Calculated properties

alpha-Ta2C in P-3m1 / r²SCAN / width of the hyperbolic range of photon energy: 0.00 eV / chroma C*: 3 / lightness L*: 76 / redness a*: 0.00 / yellowness b*: 3 / least plasma energy over polarisations: 3.72 eV
OReSc3 in R-3c / r²SCAN / width of the hyperbolic range of photon energy: 0.00 eV / chroma C*: 7 / lightness L*: 78 / redness a*: 6 / yellowness b*: -3 / least plasma energy over polarisations: 2.93 eV
B2CoFe2 in Cmmm / r²SCAN / width of the hyperbolic range of photon energy: 0.00 eV / chroma C*: 1 / lightness L*: 74 / redness a*: -1 / yellowness b*: 1 / least plasma energy over polarisations: 4.65 eV
LaMg4Zn2 in Pnnm / r²SCAN / width of the hyperbolic range of photon energy: 0.00 eV / chroma C*: 7 / lightness L*: 88 / redness a*: -2 / yellowness b*: 7 / least plasma energy over polarisations: 2.93 eV
In2Rh2Th in Cmc2_1 / r²SCAN / width of the hyperbolic range of photon energy: 0.00 eV / chroma C*: 4 / lightness L*: 80 / redness a*: 0.00 / yellowness b*: 4 / least plasma energy over polarisations: 2.53 eV
Al4CoGe2Nd2 in I4/mmm / r²SCAN / width of the hyperbolic range of photon energy: 0.16 eV / chroma C*: 3 / lightness L*: 72 / redness a*: 3 / yellowness b*: 0.0 / least plasma energy over polarisations: 1.44 eV
Nb3S6Ti in P6_322 / r²SCAN / width of the hyperbolic range of photon energy: 0.00 eV / chroma C*: 6 / lightness L*: 70 / redness a*: 2 / yellowness b*: 6 / share of sunlight that a flat surface absorbs: 60 %
Mo2Nb4W3 in P-3m1 / r²SCAN / width of the hyperbolic range of photon energy: 0.00 eV / chroma C*: 2 / lightness L*: 80.7 / redness a*: 2 / yellowness b*: 1 / least plasma energy over polarisations: 6.36 eV
La7Ir5 in C2/m / r²SCAN / width of the hyperbolic range of photon energy: 0.00 eV / chroma C*: 2 / lightness L*: 76 / redness a*: -1 / yellowness b*: 1 / least plasma energy over polarisations: 2.69 eV
Ag3SbSe4 in I-42m / r2SCAN+rVV10 / width of the hyperbolic range of photon energy: 0.00 eV / chroma C*: 7 / lightness L*: 57 / redness a*: 0.00 / yellowness b*: -7 / share of sunlight that a flat surface absorbs: 71 %
TiW3 in Immm / r²SCAN / width of the hyperbolic range of photon energy: 0.00 eV / chroma C*: 3 / lightness L*: 80 / redness a*: 1 / yellowness b*: 3 / least plasma energy over polarisations: 4.89 eV
Pd3Te in I-4 / r²SCAN / width of the hyperbolic range of photon energy: 0.00 eV / chroma C*: 4 / lightness L*: 76 / redness a*: 3 / yellowness b*: 3 / least plasma energy over polarisations: 1.83 eV
AsNbNi in Pnma / r²SCAN / width of the hyperbolic range of photon energy: 0.00 eV / chroma C*: 2 / lightness L*: 76 / redness a*: 2 / yellowness b*: 0.0 / least plasma energy over polarisations: 2.05 eV
BeC2Nb4 in Cmcm / r²SCAN / width of the hyperbolic range of photon energy: 0.00 eV / chroma C*: 3 / lightness L*: 76 / redness a*: 2 / yellowness b*: 2 / least plasma energy over polarisations: 2.21 eV
TmZn3 in Pnma / r²SCAN / width of the hyperbolic range of photon energy: 0.00 eV / chroma C*: 2 / lightness L*: 79.3 / redness a*: 2 / yellowness b*: 0.0 / least plasma energy over polarisations: 3.29 eV
Ta8Al in R-3 / r2SCAN+D4 / width of the hyperbolic range of photon energy: 0.00 eV / chroma C*: 9 / lightness L*: 78 / redness a*: 5 / yellowness b*: 7 / least plasma energy over polarisations: 3.46 eV
MoNTa in P4/nmm / r²SCAN / width of the hyperbolic range of photon energy: 0.44 eV / chroma C*: 10 / lightness L*: 79.2 / redness a*: 2 / yellowness b*: 10 / least plasma energy over polarisations: 2.05 eV
CuRh4 in R-3m / r²SCAN / width of the hyperbolic range of photon energy: 0.00 eV / chroma C*: 3 / lightness L*: 91 / redness a*: 1 / yellowness b*: 3 / least plasma energy over polarisations: 6.39 eV
Ba8Pt5 in Amm2 / r²SCAN / width of the hyperbolic range of photon energy: 0.00 eV / chroma C*: 12 / lightness L*: 59 / redness a*: 11 / yellowness b*: -3 / least plasma energy over polarisations: 1.57 eV
AlFe3Y2 in R-3m / r²SCAN / width of the hyperbolic range of photon energy: 0.00 eV / chroma C*: 2 / lightness L*: 79 / redness a*: -1 / yellowness b*: 1 / least plasma energy over polarisations: 1.87 eV
InN4Ta3 in Pm-3m / r²SCAN / width of the hyperbolic range of photon energy: 0.00 eV / chroma C*: 13 / lightness L*: 95 / redness a*: -3 / yellowness b*: 13 / least plasma energy over polarisations: 7.73 eV
D03-ordered triiron aluminide / r²SCAN / width of the hyperbolic range of photon energy: 0.00 eV / chroma C*: 8 / lightness L*: 80.3 / redness a*: -1 / yellowness b*: 8 / least plasma energy over polarisations: 6.48 eV
GeNiTa in Pnma / r²SCAN / width of the hyperbolic range of photon energy: 0.00 eV / chroma C*: 1 / lightness L*: 75 / redness a*: 1 / yellowness b*: 1 / least plasma energy over polarisations: 2.65 eV
S3Zr2 in C2/m / r²SCAN / width of the hyperbolic range of photon energy: 0.11 eV / chroma C*: 22 / lightness L*: 59.6 / redness a*: 16 / yellowness b*: 15 / least plasma energy over polarisations: 3.13 eV